Calculated properties

HSE06 predicts that a (001)-oriented YCu3P2 surface (C2/m, #12) (12.7 Å thick film) has a near-Fermi-level density of states (DOS, window half-width ≈ 0.2 eV) of 0.139 states/eV per atom. HISS predicts that HfPdSi (P-62m, #189) has a near-Fermi-level density of states (DOS, window half-width ≈ 0.2 eV) of 0.261 states/eV per atom. HSE06 gives a (100)-oriented Pt4Ag5 surface (I4/mmm, #139) (8.5 Å thick film) a near-Fermi-level density of states (DOS, window half-width ≈ 0.2 eV) of 0.308 states/eV per atom. LDA gives FeAl6Si2 (P-62m, #189) a near-Fermi-level density of states (DOS, window half-width ≈ 0.2 eV) of 0.317 states/eV per atom. HSE06 predicts that a (10-10)-oriented BaCuO2 surface (P3_121, #152) (16.3 Å thick film) has a near-Fermi-level density of states (DOS, window half-width ≈ 0.2 eV) of 0.243 states/eV per atom. r2SCAN predicts that a (11-20)-oriented MnFe4Co surface (P3m1, #156) (3.6 Å thick film) (remark: doubtful: a missing or small moment may come from starting with too little spin, or none) has a near-Fermi-level density of states (DOS, window half-width ≈ 0.2 eV) of 1.746 states/eV per atom. vdW-DF2 gives a (10-10) thin film of SrLa2Cu6 (~13 Å thick ({11-20} of the parent hexagonal lattice)) a near-Fermi-level density of states (DOS, window half-width ≈ 0.2 eV) of 0.778 states/eV per atom. vdW-DF-C09 predicts that Hf3Zr2N4 (C2/m) has a near-Fermi-level density of states (DOS, window half-width ≈ 0.2 eV) of 0.370 states/eV per atom. BLYP predicts that Mg4Rh5Ge (P4/mmm) has a near-Fermi-level density of states (DOS, window half-width ≈ 0.2 eV) of 0.423 states/eV per atom. TM gives a (010)-oriented HfNb2P surface (Cmcm, #63) (4.9 Å thick film) (remark: doubtful) a near-Fermi-level density of states (DOS, window half-width ≈ 0.2 eV) of 1.103 states/eV per atom. PBEsol predicts that a (100)-oriented BaIr2As2 surface (I4/mmm, #139) (8.1 Å thick film) has a near-Fermi-level density of states (DOS, window half-width ≈ 0.2 eV) of 0.333 states/eV per atom. HSEsol predicts that a (110)-oriented ordered RuGe0.5Si0.5 surface (Fm-3m, #225) (8.4 Å thick film) (remark: doubtful) has a near-Fermi-level density of states (DOS, window half-width ≈ 0.2 eV) of 0.283 states/eV per atom. r2SCAN predicts that a (10-10) thin film of Mg6MnGa2 (around 14 Å in thickness, indices relative to the ordered structure's axes, outermost Ga exchanged for Al) has a near-Fermi-level density of states (DOS, window half-width ≈ 0.2 eV) of 0.488 states/eV per atom, a spin polarization around the Fermi energy of -25.39 % and a maximum local spin moment of 3.894 Bohr magnetons. r2SCAN gives a (11-20)-oriented AlB3As4 surface (R3m, #160) (5.2 Å thick film) a near-Fermi-level density of states (DOS, window half-width ≈ 0.2 eV) of 0.325 states/eV per atom. PBEsol gives the (0001) surface of Cu3Si (P63/mmc) (10.2 Å film) a near-Fermi-level density of states (DOS, window half-width ≈ 0.2 eV) of 0.372 states/eV per atom. r2SCAN gives the (110) surface of ScAgZn2 (F-43m) (6.8 Å film) a near-Fermi-level density of states (DOS, window half-width ≈ 0.2 eV) of 0.557 states/eV per atom. HSE06 predicts that Sc2Au3Ag (P4mm, #99) has a near-Fermi-level density of states (DOS, window half-width ≈ 0.2 eV) of 0.283 states/eV per atom. HSE06 predicts that a (110)-oriented Mg3PtAu2 surface (P4/mmm, #123) (9.0 Å thick film) (remark: doubtful) has a near-Fermi-level density of states (DOS, window half-width ≈ 0.2 eV) of 0.353 states/eV per atom. r²SCAN-L gives a (110)-oriented Mg4IrCu surface (P4/mmm, #123) (9.1 Å thick film) a near-Fermi-level density of states (DOS, window half-width ≈ 0.2 eV) of 0.481 states/eV per atom. r²SCAN+D3(BJ) gives the (100) surface of Y2RhSn (P21/m) (5.8 Å film) a near-Fermi-level density of states (DOS, window half-width ≈ 0.2 eV) of 0.779 states/eV per atom. r2SCAN gives a (100)-oriented WSi surface (P4/nmm, #129) (11.0 Å thick film) a near-Fermi-level density of states (DOS, window half-width ≈ 0.2 eV) of 0.478 states/eV per atom. r2SCAN gives a (100)-oriented ZrTa2WC4 surface (I-4m2, #119) (8.9 Å thick film) a near-Fermi-level density of states (DOS, window half-width ≈ 0.2 eV) of 0.393 states/eV per atom. r²SCAN+rVV10 predicts that a (100)-oriented BaScSn surface (P4/nmm, #129) (12.4 Å thick film) has a near-Fermi-level density of states (DOS, window half-width ≈ 0.2 eV) of 1.256 states/eV per atom. PBEsol gives the (101) surface of RhSn4 (P4/nbm) (8.5 Å film) a near-Fermi-level density of states (DOS, window half-width ≈ 0.2 eV) of 0.477 states/eV per atom. TM predicts that BaLaPd2P2 (P-3m1, #164) has a near-Fermi-level density of states (DOS, window half-width ≈ 0.2 eV) of 0.260 states/eV per atom. r²SCAN+rVV10 gives the (010) surface of Ni3Cu2Ga (Cmmm) (10.9 Å film) a near-Fermi-level density of states (DOS, window half-width ≈ 0.2 eV) of 0.584 states/eV per atom. r2SCAN gives PtCuGa4 (P4/mmm, #123) a near-Fermi-level density of states (DOS, window half-width ≈ 0.2 eV) of 0.311 states/eV per atom. HSE06 gives a (100)-oriented In5Sn2Bi4 surface (P2/m, #10) (8.3 Å thick film) a near-Fermi-level density of states (DOS, window half-width ≈ 0.2 eV) of 0.413 states/eV per atom. HSE12s gives a (100)-oriented BaMgAg surface (P4/nmm, #129) (7.0 Å thick film) (remark: doubtful) a near-Fermi-level density of states (DOS, window half-width ≈ 0.2 eV) of 0.752 states/eV per atom. PBEsol predicts that a (110) thin film of Mg3Zn2In (around 9 Å in thickness, indices relative to the ordered structure's axes, outermost Mg exchanged for Li) has a near-Fermi-level density of states (DOS, window half-width ≈ 0.2 eV) of 0.355 states/eV per atom. WC predicts that RhCo4Pt3 (C2/m) has a near-Fermi-level density of states (DOS, window half-width ≈ 0.2 eV) of 0.977 states/eV per atom, a spin polarization around the Fermi energy of -42.25 % and a maximum local spin moment of 1.869 Bohr magnetons. r²SCAN+rVV10 predicts that the (10-11) surface of Mo6Ni7 (R-3m) (4.0 Å film) has a near-Fermi-level density of states (DOS, window half-width ≈ 0.2 eV) of 1.113 states/eV per atom.